Relaxed structures from a DFT study of these cases:
- a Si vacancy with added 2 H near the interface of amorphous SiO2 on amorphous InGaZnO4
- a Si vacancy near the interface of amorphous SiO2 on amorphous InGaZnO4

They can include metastable forms and reference structures, such as a clean host or a free molecule. Learned potentials proposed many of the starting structures, and made any amorphous part.

A periodic cell (Ga20H2In20O150Si34Zn20, charge -2), relaxed in r2SCAN:
246
Lattice="11 0 0 0 11 0 0 0 26.3236" pbc="T T T"
O 6.898 4.583 0.035
O 4.412 7.287 0.02
O 4.825 10.348 0.035
O 7.727 10.045 0.105
O 9.861 0.643 0.246
O 6.768 1.922 0.444
Zn 0.551 5.805 0.529
Zn 8.879 2.164 0.629
O 1.64 7.498 0.606
Ga 6.347 0.172 0.742
O 2.154 2.522 0.717
O 4.674 3.793 0.671
O 9.676 6.104 0.944
O 2.202 10.471 0.885
O 6.861 7.542 1.091
O 10.165 9.161 1.058
In 5.62 5.847 1.242
In 8.866 7.694 1.838
Zn 2.914 3.951 1.945
Ga 0.987 8.806 1.961
O 9.023 3.357 2.104
O 1.021 4.79 2.176
In 1.941 1.077 2.254
O 6.067 10.748 2.487
O 4.049 5.441 2.674
Zn 4.587 9.426 2.762
Ga 10.653 3.675 2.861
O 2.71 8.551 2.911
O 5.901 2.787 3.114
O 10.906 7.616 3.137
O 0.365 2.037 3.222
O 6.679 5.597 3.186
O 0.764 10.33 3.196
Zn 7.824 2.702 3.439
O 3.55 10.994 3.441
O 3.055 2.614 3.454
O 8.184 8.676 3.494
Ga 5.332 4.429 3.687
Zn 3.571 7.024 3.786
Zn 7.559 10.419 3.779
Zn 0.727 5.989 3.88
O 8.575 1.001 4.128
In 5.15 1.155 4.098
Zn 6.786 7.302 4.201
O 5.104 8.232 4.29
Ga 2.246 9.956 4.273
O 10.356 4.602 4.479
In 10.64 0.682 4.647
In 9.78 8.222 4.897
O 2.317 6.195 4.986
Ga 2.617 2.217 5.208
O 6.377 10.885 5.312
O 7.327 3.196 5.361
O 4.83 4.73 5.425
O 8.255 6.879 5.364
O 1.736 0.604 5.472
In 8.38 4.922 5.651
O 2.485 9.051 5.793
O 9.974 10.046 5.786
O 4.342 1.97 5.887
Zn 5.342 9.284 6.048
O 10.119 2.019 6.217
O 0.055 7.137 6.189
In 7.996 1.247 6.325
O 1.952 3.598 6.293
Zn 10.978 3.803 6.269
Ga 3.2 5.059 6.291
Ga 1.803 7.556 6.57
Ga 5.648 3.519 6.668
O 6.391 8.087 7.186
O 9.673 4.91 7.287
O 4.339 10.23 7.436
O 6.296 1.957 7.488
O 6.859 4.805 7.468
O 2.903 6.402 7.481
In 2.202 10.509 7.451
Ga 4.762 0.987 7.769
Ga 10.18 6.657 7.784
Zn 10.039 9.952 7.778
O 4.137 4.042 7.862
O 8.019 10.751 7.992
O 9.24 8.193 8.134
Zn 10.552 1.799 8.185
Zn 5.893 6.535 8.194
O 2.979 1.398 8.26
O 1.52 8.615 8.261
Ga 7.547 8.946 8.308
O 0.412 0.118 8.363
O 8.679 2.227 8.45
Ga 2.535 3.187 8.421
O 0.681 3.32 8.737
Ga 7.913 3.906 8.762
O 0.429 6.172 9.022
O 4.478 7.743 9.315
Ga 7.333 1.107 9.403
In 2.361 7.021 9.486
O 5.482 0.607 9.551
Ga 10.817 4.59 9.815
O 8.969 4.893 9.894
In 4.859 9.679 9.92
O 6.77 3.009 10.001
O 6.284 5.76 9.978
O 6.966 8.994 10.05
Zn 5.03 4.024 10.083
Zn 0.957 9.568 10.085
O 3.118 3.182 10.242
O 2.829 10.29 10.226
O 10.239 10.149 10.628
In 2.795 1.226 10.749
O 3.561 5.768 10.689
Ga 4.99 6.923 10.936
O 8.15 0.665 11.058
Ga 7.837 5.927 11.14
O 9.136 7.19 11.264
O 1.489 7.991 11.275
O 9.842 2.691 11.413
O 0.695 4.94 11.39
Ga 10.178 0.832 11.485
In 8.566 9.193 11.523
Zn 2.653 4.442 11.738
O 1.029 1.273 11.835
In 7.794 2.708 11.912
O 4.469 8.666 11.937
O 4.917 3.783 12.118
O 6.366 6.965 12.209
In 10.982 6.837 12.337
O 7.636 4.678 12.546
O 6.12 1.513 12.683
Zn 10.919 3.702 12.716
O 3.515 1.574 12.828
Si 4.87 2.436 13.037
In 2.614 8.64 12.998
O 9.792 0.07 13.206
O 7.204 9.536 13.173
Ga 5.768 8.419 13.346
O 10.191 8.531 13.263
Zn 7.541 0.346 13.498
In 5.879 5.231 13.474
O 4.09 6.226 13.509
O 2.254 4.295 13.629
O 10.299 5.331 13.636
O 1.272 10.163 13.824
In 1.642 1.355 13.872
O 1.702 6.959 13.917
Si 10.633 9.888 13.949
O 8.236 2.044 14.077
Si 2.728 5.718 14.24
O 10.918 2.515 14.282
O 5.149 3.224 14.496
O 4.205 9.052 14.522
O 6.245 7.081 14.825
Si 9.463 2.483 15.026
Si 9.987 5.341 15.209
H 4.612 3.155 15.301
H 5.438 7.09 15.365
O 9.111 3.991 15.545
O 10.207 9.989 15.532
O 2.586 1.605 15.66
O 9.329 6.707 15.671
O 3.194 5.626 15.824
O 0.355 5.144 16.093
Si 4.261 9.508 16.084
O 5.433 10.63 16.171
O 9.633 1.482 16.301
Zn 7.671 6.842 16.259
Si 9.478 10.909 16.624
O 2.928 10.193 16.703
O 7.885 10.615 16.709
Si 2.638 0.785 17.019
O 4.705 8.245 16.992
O 4.488 3.727 17.109
Si 6.478 0.138 17.288
Si 3.465 4.998 17.272
O 6.324 1.757 17.415
O 6.596 6.464 17.639
Si 0.605 5.189 17.664
O 1.296 0.94 17.905
O 2.063 4.514 17.928
O 3.822 1.348 18.003
Si 4.983 2.466 18.013
Si 5.286 7.2 18.111
O 10.083 10.589 18.091
O 0.629 6.739 18.189
O 4.116 6.076 18.289
O 10.498 4.385 18.533
O 6.21 10.509 18.757
Si 0.084 0.579 18.886
O 10.216 1.875 19.313
O 5.311 2.994 19.502
O 5.636 8.036 19.473
Si 1.103 7.258 19.631
O 2.527 8.042 19.562
Si 10.349 3.398 19.801
Si 5.701 9.583 19.972
O 0.642 10.869 20.217
O 0.061 8.294 20.329
O 4.174 9.893 20.437
O 3.122 3.995 20.555
O 1.29 5.985 20.599
O 9.056 3.837 20.684
O 0.652 3.471 20.751
Si 4.696 3.783 20.76
O 5.344 5.26 20.916
Si 3.228 8.666 20.893
Si 1.75 4.556 21.169
Si 0.566 9.591 21.187
O 6.595 9.834 21.284
O 3.989 7.499 21.72
O 2.034 9.267 21.799
O 4.934 2.939 22.108
Si 5.035 6.33 22.094
Si 8.789 3.87 22.279
O 6.464 6.968 22.427
O 10.631 9.918 22.433
O 7.509 2.957 22.626
O 1.909 4.766 22.76
O 8.53 5.384 22.839
O 8.883 8.027 22.779
Si 6.643 10.337 22.842
O 5.973 0.795 23.03
O 10.143 3.387 23.011
Si 6.069 2.395 23.118
O 8.221 10.581 23.133
Si 7.874 6.833 23.172
Si 9.379 9.483 23.32
O 4.407 5.499 23.356
O 6.004 9.278 23.852
Si 2.955 5.046 23.958
O 5.75 2.907 24.61
Si 10.586 3.444 24.576
O 0.757 2.351 24.79
O 3.004 3.657 24.794
O 2.476 6.324 24.844
O 7.655 6.867 24.78
O 9.784 9.46 24.876
O 2.988 0.9 25.129
O 10.952 4.936 25.132
O 2.909 9.063 25.16
O 9.156 3.2 25.338
Si 2.252 2.348 25.435
In 8.728 5.262 25.712
In 6.242 8.425 25.662
Si 2.872 7.562 25.836
Si 3.216 10.481 25.94
Si 5.953 3.254 26.187
Si 9.416 10.158 26.309

A periodic cell (Ga20H2In20O150Si34Zn20, charge -2), relaxed in r2SCAN:
246
Lattice="11 0 0 0 11 0 0 0 26.3236" pbc="T T T"
O 4.42 7.281 0.043
O 6.925 4.58 0.056
O 7.729 10.037 0.097
O 4.81 10.329 0.053
O 9.865 0.632 0.275
O 6.749 1.912 0.401
Zn 0.558 5.785 0.499
Zn 8.86 2.152 0.599
O 4.681 3.807 0.635
O 1.632 7.483 0.583
Ga 6.341 0.165 0.728
O 2.164 2.5 0.677
O 2.177 10.446 0.849
O 9.682 6.074 0.924
O 10.158 9.136 1.042
O 6.852 7.531 1.106
In 5.626 5.828 1.26
In 8.865 7.663 1.808
Zn 2.914 3.932 1.904
Ga 0.98 8.786 1.914
O 8.993 3.341 2.075
O 1.02 4.763 2.141
In 1.926 1.065 2.212
O 6.08 10.72 2.471
O 4.038 5.411 2.674
Zn 4.598 9.391 2.715
Ga 10.627 3.663 2.814
O 2.718 8.517 2.866
O 5.872 2.746 3.108
O 10.922 7.583 3.107
O 0.754 10.313 3.138
O 0.347 2.027 3.182
O 6.663 5.545 3.218
O 3.036 2.597 3.407
Zn 7.801 2.687 3.415
O 3.553 10.967 3.393
O 8.185 8.617 3.482
Ga 5.296 4.382 3.698
Zn 7.576 10.373 3.745
Zn 0.739 5.947 3.841
Zn 3.552 6.992 3.784
O 8.562 0.976 4.08
In 5.152 1.101 4.102
Zn 6.789 7.262 4.197
Ga 2.243 9.921 4.189
O 5.099 8.193 4.26
O 10.322 4.596 4.423
In 10.618 0.654 4.583
In 9.796 8.156 4.857
O 2.303 6.15 4.995
Ga 2.596 2.216 5.157
O 6.398 10.826 5.29
O 1.713 0.596 5.4
O 7.303 3.128 5.356
O 4.794 4.66 5.44
O 8.248 6.853 5.397
In 8.292 4.887 5.692
O 2.355 9.016 5.712
O 9.939 10.007 5.707
O 4.302 1.932 5.867
Zn 5.342 9.218 6.008
Zn 10.94 3.752 6.148
O 10.112 1.956 6.196
O 0.068 7.135 6.195
In 7.976 1.2 6.288
O 1.898 3.554 6.263
Ga 3.168 4.991 6.324
Ga 1.832 7.502 6.545
Ga 5.581 3.414 6.676
O 9.698 4.854 7.232
O 6.301 7.979 7.208
O 4.246 10.18 7.266
In 2.14 10.5 7.298
O 6.241 1.837 7.48
O 6.807 4.696 7.475
O 3.021 6.426 7.456
Ga 10.17 6.601 7.741
Zn 9.995 9.906 7.667
Ga 4.726 0.847 7.797
O 4.047 3.949 7.862
O 7.995 10.643 7.944
O 9.241 8.143 8.129
Zn 10.54 1.756 8.169
O 0.376 0.036 8.31
Zn 5.742 6.484 8.288
O 1.604 8.624 8.271
Ga 7.513 8.835 8.255
O 2.955 1.258 8.357
O 8.647 2.134 8.409
Ga 2.53 3.051 8.508
O 0.691 3.218 8.841
Ga 7.845 3.796 8.77
O 0.482 6.099 8.926
Ga 7.317 0.957 9.341
O 5.459 0.423 9.53
In 2.377 7.001 9.466
O 4.466 7.679 9.506
Ga 10.772 4.588 9.741
O 8.925 4.893 9.777
O 6.72 2.835 9.952
O 6.198 5.603 9.999
O 7.008 8.872 10.024
Zn 0.998 9.574 10.001
Zn 5.017 3.921 10.189
In 4.941 9.562 10.198
O 3.16 3.079 10.334
O 3.451 5.637 10.678
O 2.886 10.182 10.763
O 10.416 10.287 10.769
O 7.991 0.422 11.027
In 2.834 1.169 10.993
Ga 7.849 5.926 11.085
Ga 4.913 6.716 11.133
O 9.17 7.216 11.188
O 1.417 7.964 11.19
In 8.645 9.27 11.333
O 9.619 2.573 11.355
O 0.419 4.918 11.438
Zn 2.31 4.401 11.586
Ga 10.336 0.913 11.669
In 7.582 2.485 11.878
O 1.071 1.561 11.997
O 4.575 8.512 12.082
O 5.346 3.573 12.179
O 6.486 6.831 12.171
O 7.932 4.545 12.441
In 10.965 6.933 12.381
Zn 10.08 3.987 12.633
In 2.597 8.838 12.829
O 6.069 1.185 12.882
O 3.538 1.683 13.01
Si 4.994 2.341 13.193
O 9.7 0.127 13.286
O 4.307 6.102 13.287
O 9.962 8.587 13.301
O 2.361 4.309 13.534
O 7.223 9.332 13.454
In 6.214 5.118 13.577
Ga 5.645 8.038 13.612
Zn 7.611 0.266 13.719
O 1.881 6.965 13.706
O 1.186 10.088 13.704
O 10.215 5.575 13.799
H 7.98 8.824 13.809
In 1.671 2.277 13.926
Si 10.605 9.916 13.959
O 10.675 2.774 14.143
Si 2.917 5.76 14.068
O 8.097 2.099 14.185
O 5.3 3.24 14.562
O 4.164 8.979 14.579
O 6.397 6.796 14.803
Si 9.355 2.591 15.07
Si 10.012 5.413 15.391
H 4.913 3.23 15.462
O 10.188 10.012 15.548
O 9.039 4.092 15.638
O 3.348 5.657 15.643
O 2.401 2.118 15.795
O 0.456 5.081 16.108
O 9.449 6.694 16.122
Zn 7.712 7.129 16.128
Si 4.109 9.641 16.065
O 5.414 10.616 16.187
O 9.696 1.542 16.27
O 2.809 10.565 16.361
Si 9.486 10.974 16.625
O 7.885 10.716 16.666
Si 2.548 1.057 16.965
O 4.633 3.763 17.004
Si 3.719 5.13 17.107
Si 6.459 0.121 17.304
O 4.166 8.555 17.254
O 6.324 1.748 17.423
O 6.725 7.904 17.428
Si 0.792 5.233 17.665
O 1.263 1.066 17.941
O 2.342 4.776 17.89
O 3.788 1.468 17.962
Si 5.009 2.515 17.986
O 4.649 6.136 17.958
Si 5.288 7.635 18
O 10.075 10.654 18.093
O 0.682 6.772 18.2
O 10.769 4.329 18.542
O 6.175 10.553 18.798
Si 0.072 0.627 18.91
O 10.182 1.893 19.386
O 5.322 3.09 19.459
O 5.473 8.099 19.574
Si 1.109 7.258 19.669
O 2.568 7.973 19.659
Si 10.442 3.414 19.826
Si 5.655 9.649 20.032
O 0.669 10.88 20.201
O 0.07 8.316 20.332
O 3.139 4.074 20.536
O 4.138 9.969 20.545
O 1.202 5.957 20.623
Si 4.71 3.849 20.737
O 9.149 3.966 20.656
O 0.718 3.407 20.818
O 5.347 5.326 20.92
Si 3.24 8.684 20.963
Si 1.761 4.563 21.192
Si 0.566 9.616 21.186
O 6.591 9.886 21.318
O 3.985 7.545 21.849
O 2.01 9.275 21.835
O 4.953 2.971 22.064
Si 5.048 6.368 22.126
Si 8.82 3.92 22.242
O 10.605 9.976 22.404
O 7.528 2.999 22.531
O 6.483 7 22.451
O 1.946 4.785 22.773
O 8.896 8.058 22.787
O 8.551 5.41 22.864
Si 6.638 10.377 22.875
O 5.988 0.847 23.05
O 10.149 3.394 22.988
Si 6.098 2.447 23.074
Si 7.894 6.864 23.185
O 8.215 10.609 23.177
Si 9.384 9.519 23.32
O 4.453 5.493 23.38
O 5.99 9.323 23.884
Si 3.001 5.023 23.966
O 5.808 2.989 24.563
Si 10.592 3.426 24.55
O 0.765 2.332 24.755
O 3.038 3.609 24.76
O 7.677 6.89 24.794
O 2.506 6.274 24.879
O 9.815 9.484 24.869
O 2.991 0.866 25.099
O 10.956 4.915 25.114
O 2.922 9.03 25.144
O 9.159 3.177 25.307
Si 2.261 2.317 25.397
In 8.739 5.245 25.679
In 6.241 8.415 25.667
Si 2.885 7.539 25.838
Si 3.212 10.453 25.921
Si 5.966 3.27 26.156
Si 9.419 10.154 26.306

A periodic cell (Ga20H2In20O150Si34Zn20, charge +2, net moment 2 μB), relaxed in HSE06:
246
Lattice="11 0 0 0 11 0 0 0 26.3236" pbc="T T T"
O 4.742 10.328 0.031
Si 9.305 10.113 0.056
O 7.614 9.991 0.157
O 9.747 0.58 0.386
O 6.707 1.922 0.403
Zn 0.452 5.834 0.541
O 1.569 7.513 0.504
Zn 8.837 2.179 0.563
O 4.644 3.793 0.553
Ga 6.266 0.181 0.699
O 2.184 2.521 0.721
O 2.111 10.452 0.82
In 5.398 5.828 0.893
O 9.551 6.079 0.982
O 6.662 7.478 1.083
O 10.009 9.081 1.125
In 8.631 7.637 1.839
Ga 0.932 8.783 1.861
Zn 3.021 3.898 1.959
O 9.076 3.272 2.14
In 1.919 1.041 2.188
O 1.076 4.774 2.159
O 6.044 10.825 2.47
O 4.332 5.45 2.67
Zn 4.616 9.434 2.686
Ga 10.713 3.65 2.822
O 2.731 8.506 2.815
O 10.987 7.564 3.083
O 0.737 10.286 3.148
O 5.992 2.878 3.191
O 0.469 2.054 3.296
Zn 7.861 2.558 3.408
O 3.51 10.982 3.362
O 3.143 2.575 3.455
O 8.16 8.577 3.62
Zn 3.675 7.035 3.718
Ga 5.562 4.553 3.785
Zn 0.824 5.969 3.814
Zn 7.452 10.351 3.789
O 7.021 5.659 3.914
In 5.047 1.243 4.023
Ga 2.254 9.859 4.128
O 8.553 0.916 4.185
O 5.133 8.275 4.254
O 10.388 4.592 4.454
In 10.636 0.658 4.604
Zn 6.855 7.452 4.8
In 9.953 8.236 4.759
O 2.411 6.188 4.926
Ga 2.548 2.212 5.166
In 8.438 4.981 5.335
O 6.242 10.946 5.258
O 1.698 0.592 5.433
O 4.787 4.608 5.465
O 7.33 3.223 5.574
O 2.563 9.065 5.71
O 10.14 9.987 5.74
O 8.615 6.981 5.824
O 4.223 1.869 5.93
Zn 5.106 9.402 5.926
O 0.189 7.138 6.12
O 10.142 1.935 6.234
Zn 10.894 3.731 6.238
Ga 3.155 5.002 6.228
In 7.95 1.267 6.287
O 1.899 3.587 6.281
Ga 1.918 7.545 6.492
Ga 5.696 3.549 6.732
O 6.226 8.017 6.917
O 9.481 4.819 7.273
In 2.04 10.542 7.266
O 3.069 6.407 7.419
O 6.187 1.881 7.545
Ga 9.96 6.701 7.457
O 4.234 10.195 7.51
Ga 4.563 1.015 7.68
O 6.601 4.918 7.721
Zn 9.899 9.974 7.658
O 7.918 10.698 7.809
O 4.074 3.944 7.942
Ga 7.454 8.866 7.982
Zn 5.45 6.567 8.063
Zn 10.503 1.761 8.223
O 9.177 8.216 8.234
O 1.641 8.661 8.205
O 2.798 1.311 8.343
O 0.321 0.02 8.412
O 8.615 2.204 8.368
Ga 2.475 3.124 8.471
Ga 8.02 3.978 8.569
O 0.644 3.327 8.784
O 0.321 6.254 8.775
Ga 7.087 1.2 9.223
In 2.244 7.006 9.381
O 4.4 7.586 9.412
O 5.158 0.653 9.594
Ga 10.783 4.751 9.626
In 4.737 9.6 9.63
O 6.776 8.933 9.702
O 6.822 3.08 9.872
Zn 5.08 3.938 9.857
O 8.937 4.927 9.908
Zn 0.837 9.595 9.893
O 3.235 3.134 10.296
O 6.059 5.702 10.57
O 2.847 10.124 10.668
O 10.183 10.165 10.743
In 3.083 1.147 10.79
O 3.191 5.853 10.81
O 7.702 0.501 10.879
In 8.273 9.415 11.035
O 1.31 8.045 11.142
Ga 7.813 5.733 11.17
Ga 4.723 6.791 11.195
O 0.513 4.924 11.332
O 9.707 2.421 11.37
Ga 10.415 0.75 11.648
Zn 2.412 4.29 11.598
O 8.581 7.322 11.661
O 1.169 1.337 11.829
In 7.687 2.471 11.762
O 4.711 8.57 11.935
O 5.59 2.628 12.16
Zn 10.551 3.724 12.528
In 0.402 6.758 12.481
O 7.668 4.533 12.596
In 2.626 8.999 12.58
O 3.546 1.185 12.939
O 4.714 5.958 13.184
O 7.382 9.219 13.307
Ga 5.561 9.47 13.319
O 9.812 10.887 13.291
O 5.905 0.295 13.414
Si 5.03 1.674 13.379
O 2.573 4.37 13.482
O 2.274 7.037 13.518
In 5.876 4.29 13.563
O 10.237 5.436 13.611
Zn 8.538 7.678 13.579
O 10.427 8.279 13.62
O 1.294 10.186 13.783
In 1.662 1.442 13.893
Si 3.22 5.768 13.94
Zn 7.847 0.072 13.96
O 8.205 1.965 13.958
O 10.844 2.585 14.067
Si 10.742 9.792 14.08
O 4.078 9.279 14.419
O 5.204 2.681 14.624
Si 9.449 2.445 14.889
Si 9.675 5.344 15.114
O 8.424 6.457 15.108
O 9.027 3.916 15.444
O 3.604 5.76 15.514
O 10.248 9.923 15.632
O 2.151 1.759 15.791
H 7.79 6.639 15.85
Si 4.115 9.656 16.018
O 9.759 1.47 16.137
O 5.376 10.655 16.149
O 10.816 5.703 16.17
O 7.857 10.796 16.383
O 2.782 10.341 16.574
Si 9.477 10.957 16.609
O 4.467 8.363 16.887
O 4.37 3.749 17.028
Si 3.578 5.141 17.006
O 6.808 7.164 17.035
Si 2.458 0.875 17.074
Si 6.471 0.22 17.182
O 6.256 1.806 17.341
O 2.04 4.999 17.489
Si 0.502 5.487 17.615
H 7.506 7.282 17.688
Si 5.356 7.416 17.82
O 3.737 1.398 17.932
Si 4.897 2.518 17.914
O 7.607 4.398 18.037
O 4.469 6.092 17.983
O 1.221 0.841 18.101
O 9.883 10.692 18.13
O 0.459 6.959 18.281
O 10.621 4.449 18.48
O 6.427 10.526 18.633
O 7.513 5.24 18.874
Si 10.91 0.629 18.992
O 10.089 1.994 19.241
O 5.855 8.066 19.22
O 5.282 3.044 19.392
O 2.54 8.016 19.551
Si 1.086 7.319 19.717
Si 10.372 3.485 19.76
Si 5.85 9.595 19.826
O 4.294 9.87 20.163
O 3.111 4.02 20.427
O 0.295 10.955 20.387
O 1.259 5.949 20.532
O 0.128 8.343 20.507
O 0.682 3.418 20.685
Si 4.684 3.817 20.667
O 9.143 4.018 20.678
O 5.286 5.311 20.846
Si 3.304 8.755 20.782
Si 1.751 4.53 21.098
O 6.662 9.809 21.185
Si 0.608 9.677 21.308
O 4.07 7.618 21.646
O 2.184 9.523 21.65
O 4.952 2.973 22.009
Si 5.025 6.374 22.037
Si 8.826 3.939 22.263
O 6.479 6.945 22.39
O 7.53 3.026 22.521
O 1.905 4.719 22.683
O 10.836 9.813 22.693
Si 6.747 10.365 22.73
O 8.899 8.035 22.798
O 6.072 0.824 22.871
O 8.55 5.408 22.932
Si 6.104 2.421 22.992
O 10.16 3.412 23
O 8.336 10.596 22.986
Si 7.866 6.865 23.174
O 4.357 5.56 23.292
Si 9.425 9.473 23.358
O 6.116 9.351 23.791
Si 2.913 5.067 23.881
O 5.77 2.891 24.508
Si 10.56 3.467 24.57
O 2.37 6.36 24.709
O 0.723 2.385 24.845
O 2.962 3.709 24.775
O 7.596 6.906 24.781
O 9.652 9.447 24.946
O 2.961 0.934 25.115
O 10.884 4.963 25.148
O 2.822 9.108 25.064
O 9.121 3.216 25.311
Si 2.239 2.386 25.424
In 8.701 5.292 25.645
In 6.208 8.457 25.589
Si 2.76 7.595 25.686
Si 3.143 10.493 25.883
Si 5.943 3.237 26.077
O 4.316 7.304 26.153
O 6.87 4.573 26.3

A periodic cell (Ga20H2In20O150Si34Zn20, charge +1, net moment 1 μB), relaxed in HSE06:
246
Lattice="11 0 0 0 11 0 0 0 26.3236" pbc="T T T"
Si 9.321 10.095 0.051
O 7.63 9.988 0.155
O 9.773 0.567 0.347
O 6.727 1.918 0.436
O 1.566 7.527 0.519
Zn 8.859 2.159 0.563
O 4.65 3.784 0.563
Zn 0.454 5.835 0.555
Ga 6.283 0.173 0.717
O 2.176 2.539 0.71
O 2.176 10.486 0.827
In 5.398 5.826 0.908
O 9.551 6.082 0.974
O 6.663 7.474 1.089
O 10.009 9.073 1.135
In 8.63 7.628 1.853
Ga 0.926 8.753 1.911
Zn 3.009 3.902 1.974
O 9.061 3.269 2.122
In 1.931 1.05 2.19
O 1.068 4.777 2.168
O 6.039 10.798 2.476
O 4.316 5.449 2.672
Zn 4.613 9.42 2.743
Ga 10.694 3.651 2.817
O 2.715 8.499 2.849
O 10.961 7.544 3.097
O 0.733 10.279 3.143
O 5.972 2.871 3.184
O 0.442 2.044 3.27
O 3.13 2.541 3.429
Zn 7.844 2.57 3.405
O 3.519 10.969 3.383
O 8.147 8.574 3.621
Ga 5.547 4.543 3.796
Zn 3.663 7.023 3.755
Zn 7.453 10.352 3.804
O 7.002 5.66 3.904
Zn 0.804 5.952 3.856
In 5.041 1.242 4.052
O 8.537 0.928 4.172
Ga 2.241 9.884 4.157
O 5.126 8.262 4.297
O 10.328 4.604 4.422
In 10.615 0.66 4.599
Zn 6.849 7.45 4.816
In 9.932 8.233 4.774
O 2.39 6.201 4.956
Ga 2.52 2.206 5.154
O 6.248 10.943 5.275
O 1.672 0.573 5.426
In 8.395 4.977 5.353
O 4.756 4.6 5.451
O 7.294 3.218 5.571
O 2.568 9.081 5.728
O 10.077 9.999 5.731
O 8.594 6.98 5.827
O 4.181 1.825 5.935
Zn 5.119 9.402 5.976
O 1.794 3.618 6.095
O 0.187 7.164 6.129
O 10.114 1.923 6.232
Zn 10.851 3.724 6.197
In 7.929 1.277 6.298
Ga 3.112 4.957 6.265
Ga 1.931 7.55 6.49
Ga 5.622 3.554 6.767
O 6.22 8.023 6.974
O 9.476 4.818 7.254
In 2.05 10.549 7.29
O 3.137 6.455 7.405
Ga 9.963 6.692 7.462
O 6.152 1.897 7.562
O 4.239 10.176 7.56
Ga 4.559 0.993 7.731
O 6.546 4.92 7.723
Zn 9.892 9.975 7.657
O 3.906 3.95 7.793
O 7.89 10.699 7.848
Zn 5.319 6.552 8.013
Ga 7.45 8.848 8.06
Zn 10.502 1.775 8.229
O 9.189 8.215 8.236
O 1.645 8.668 8.221
O 0.31 0.024 8.405
O 2.807 1.293 8.395
O 8.603 2.219 8.35
Ga 2.519 3.096 8.618
Ga 7.954 3.98 8.578
O 0.342 6.227 8.744
O 0.681 3.312 8.831
Ga 7.104 1.169 9.228
In 2.252 7.01 9.381
O 4.427 7.555 9.491
O 5.2 0.623 9.63
Ga 10.763 4.742 9.611
In 4.777 9.569 9.722
O 6.841 8.913 9.804
O 6.85 3.052 9.896
O 8.916 4.961 9.852
Zn 0.891 9.623 9.932
O 3.311 3.102 10.39
Zn 5.179 3.809 10.45
O 3.166 5.754 10.735
O 2.9 10.116 10.744
O 6.098 5.652 10.825
O 10.287 10.231 10.838
O 7.745 0.505 10.878
In 3.133 1.116 10.956
O 1.345 8.042 11.129
In 8.367 9.452 11.116
Ga 7.911 5.757 11.223
O 0.398 4.975 11.343
Ga 4.662 6.702 11.273
O 9.78 2.442 11.381
Zn 2.256 4.297 11.565
O 8.841 7.281 11.695
Ga 10.554 0.819 11.757
In 7.767 2.434 11.764
O 1.262 1.504 11.936
O 4.696 8.464 12.041
O 5.69 2.681 12.207
In 0.181 6.885 12.38
Zn 10.323 3.878 12.585
O 7.871 4.463 12.574
In 2.635 8.907 12.69
O 3.615 1.35 13.048
O 4.449 5.589 13.097
O 7.502 9.297 13.18
O 9.883 0.008 13.36
O 5.93 0.288 13.45
Si 5.138 1.724 13.45
Ga 5.643 9.341 13.423
O 2.295 4.163 13.511
O 2.154 6.862 13.479
In 6.09 4.415 13.69
O 10.175 5.572 13.686
Zn 8.543 7.679 13.703
O 10.39 8.379 13.664
O 1.354 10.145 13.744
Zn 7.891 0.123 13.925
In 1.796 2.046 13.942
Si 3.032 5.567 13.948
O 8.197 2.031 14.019
O 6.74 6.602 14.02
O 10.783 2.764 14.137
Si 10.817 9.873 14.104
O 5.832 7.424 14.442
O 4.067 9.377 14.458
O 5.351 2.761 14.666
Si 9.405 2.564 14.967
Si 9.791 5.419 15.236
O 8.951 4.055 15.502
O 3.395 5.58 15.531
O 8.845 6.734 15.554
O 10.368 10.051 15.669
O 2.188 1.768 15.87
O 0.114 5.447 16.129
Si 4.19 9.7 16.051
O 9.728 1.589 16.216
H 8.087 6.718 16.178
O 5.41 10.757 16.164
O 7.914 10.809 16.388
Si 9.529 0.038 16.621
O 2.877 10.335 16.717
O 4.736 8.4 16.832
Si 2.518 0.887 17.141
O 4.537 3.81 17.093
Si 3.547 5.072 17.058
Si 6.54 0.235 17.198
O 6.717 6.628 17.224
O 6.358 1.823 17.421
O 2.084 4.746 17.674
Si 0.595 5.378 17.654
H 7.072 5.981 17.842
Si 5.354 7.338 17.853
O 3.803 1.454 17.974
Si 4.992 2.536 17.964
O 4.242 6.187 18.012
O 9.921 10.754 18.145
O 1.288 0.872 18.187
O 0.611 6.901 18.209
O 10.544 4.507 18.517
O 6.484 10.493 18.627
Si 10.942 0.665 19.027
O 5.847 8.036 19.235
O 10.113 2.025 19.284
O 5.357 3.053 19.453
O 2.604 8.092 19.503
Si 1.18 7.337 19.647
Si 10.332 3.528 19.788
Si 5.899 9.571 19.817
O 4.359 9.905 20.189
O 0.184 8.344 20.421
O 0.277 10.971 20.428
O 3.119 3.939 20.487
O 1.397 5.995 20.503
O 0.646 3.51 20.706
Si 4.7 3.801 20.709
O 9.08 4.043 20.689
O 5.263 5.317 20.846
Si 3.344 8.794 20.766
Si 1.778 4.559 21.104
O 6.721 9.777 21.177
Si 0.624 9.658 21.281
O 4.076 7.638 21.64
O 2.204 9.542 21.626
Si 5.017 6.389 22.034
O 4.975 2.977 22.059
Si 8.813 3.935 22.284
O 6.481 6.934 22.379
O 7.546 2.992 22.56
O 1.896 4.766 22.69
O 10.862 9.725 22.679
Si 6.786 10.338 22.719
O 8.902 8.004 22.804
O 6.096 0.793 22.863
Si 6.121 2.387 23.024
O 10.164 3.423 22.996
O 8.525 5.389 22.977
O 8.374 10.575 22.985
Si 7.849 6.858 23.193
O 4.352 5.585 23.295
Si 9.448 9.436 23.358
O 6.158 9.319 23.777
Si 2.909 5.095 23.889
O 5.782 2.841 24.541
Si 10.571 3.472 24.567
O 2.37 6.383 24.724
O 0.741 2.393 24.82
O 2.969 3.731 24.771
O 7.577 6.905 24.796
O 9.672 9.415 24.946
O 2.984 0.956 25.101
O 2.83 9.124 25.072
O 10.892 4.965 25.151
O 9.136 3.21 25.311
Si 2.251 2.402 25.418
In 8.7 5.284 25.647
In 6.201 8.469 25.602
Si 2.76 7.616 25.705
Si 3.175 10.517 25.876
Si 5.953 3.223 26.103
O 4.314 7.314 26.172
O 6.87 4.569 26.302
O 4.786 10.341 26.297
